First-principles data

ωB97X-D3(BJ) gives the transition state for the gas-phase protolysis reaction TaHI4 + H2 → TaH2I3 + HI (S = 0 pathway) a length of the breaking Ta–I bond of 3.05 Å, a Ta-I Mayer bond order (breaking bond) of 0.45, a length of the breaking H–H bond of 1.58 Å, a Mayer BO (H-H, breaking) of 0.04, a length of the forming Ta–H bond of 1.77 Å and a Mayer bond order of the forming Ta-H bond of 0.87. ωB97X-D3(BJ) predicts that the transition state for the gas-phase protolysis reaction Ta(CH3O)I4 + CH3OH → Ta(CH3O)2I3 + HI (S = 0 pathway) has a length of the breaking Ta–I bond of 3.07 Å, a Ta-I Mayer bond order (breaking bond) of 0.47, a length of the breaking H–O bond of 1.51 Å, a H-O Mayer bond order (breaking bond) of 0.16, a length of the forming Ta–O bond of 1.97 Å and a Mayer bond order of the forming Ta-O bond of 0.86.